formula & symmetry & case & theory & remark & substitution energy [eV] \\
\hline
Ti3Ge & Pm-3n & Ga substituting for Ge, 1 in 8 & PET-OMAD-S (machine-learned potential) & - & 0.56 \\
Ti$_6$Pt$_7$Al$_{16}$ & Fm-3m, no. 225 & Au dopant on a Pt site (site 1 of 2), 1 in 7 & MS-PBEl & - & 1.76 \\
ordered Sc$_{4.5}$In$_{1.5}$N & P-3m1, no. 164 & Pb dopant on an In site (site 2 of 2), 1 in 6 & r²SCAN & - & 0.19 \\
TeO$_3$ & - & N dopant on an O site in a sheet, 1 in 24 & r2SCAN+D3(BJ) & - & 4.50 \\
Ni$_5$Al$_2$Ge & C2/m, no. 12 & As dopant on a Ge site, 1 in 4 & optB86b-vdW & doubtful: it includes the strain energy of another functional's geometry & 0.47 \\
L10 CoPt & - & As dopant on a Pt site, 1 in 16 & r²SCAN & - & 0.64 \\
La$_4$IrO$_7$ & C2/m, no. 12 & Ba dopant on a La site (8-fold site), 1 in 12 & HSE & - & 3.30 \\
Hf3ZrO & P1 & N substituting for O (next to 5 Hf and 1 Zr), 1 in 6 & GAM & doubtful: it includes the strain energy of another functional's geometry & 1.86 \\
MgZr3N4 & I4/mmm & P substituting for N (next to 2 Mg and 4 Zr), 1 in 20 & HSE & - & 3.07 \\
BeLa$_3$AlS$_7$ & P6$_3$, no. 173 & Bi dopant on a S site (site 1 of 3), 1 in 28 & r²SCAN & - & 4.71 \\
ordered In$_{0.25}$Ga$_{0.25}$Al$_{0.5}$P & P222$_1$, no. 17 & Se dopant on a P site (next to 4 Al), 1 in 16 & r²SCAN & - & 0.79 \\
ordered Ba$_{0.25}$Ca$_{0.75}$Pd$_2$ & P3m1, no. 156 & La dopant on a Ca site (next to 4 Ca and 12 Pd), 1 in 9 & HSE & doubtful: it includes the strain energy of another functional's geometry & -0.56 \\
KNa$_2$BO$_3$ & Pmmn, no. 59 & Ag dopant on a Na site, 1 in 8 & HSE & doubtful: it includes the strain energy of another functional's geometry & 2.79 \\
chalcopyrite CdGeP$_2$ & I-42d, no. 122 & Co dopant on a Ge site, 1 in 8 & optPBE-vdW & - & 0.87 \\
Sr$_3$Sc$_2$Cu$_2$O$_5$Se$_2$ & I4/mmm, no. 139 & S dopant on a Se site, 1 in 4 & r2SCAN+SOC & doubtful: it includes the strain energy of another functional's geometry & -0.23 \\
ScHfIrRh & F-43m, no. 216 & Ni dopant on a Rh site, 1 in 8 & r²SCAN & - & 1.00 \\